First-principles data

zinc-blende GeSi [F-43m, cubic], P replacing Ge complexed with Sb replacing Si, chemically ordered alloy, defect charge +1, spin state S = 1/2, approximate point group C3v; PBEsol on HSE06 geometries; net spin on all the Ge atoms: 0.32 electrons; net spin on all the P atoms: 0.20 electrons; net spin on all the Sb atoms: 0.18 electrons; net spin on all the Si atoms: 0.30 electrons
cubic yttrium sesquioxide [Ia-3, cubic], Ge replacing Y complexed with Hf replacing Y, q = -1, S = 1/2, 6-fold and 6-fold coordinated Y sites with mean O–Y distances of 2.28 and 2.28 Å, approximate C1 symmetry; r²SCAN on HSE06 geometries; net spin on all the Ge atoms: 0.53 electrons; net spin on all the Hf atoms: 0.00 electrons; net spin on all the O atoms: 0.30 electrons; net spin on all the Y atoms: 0.17 electrons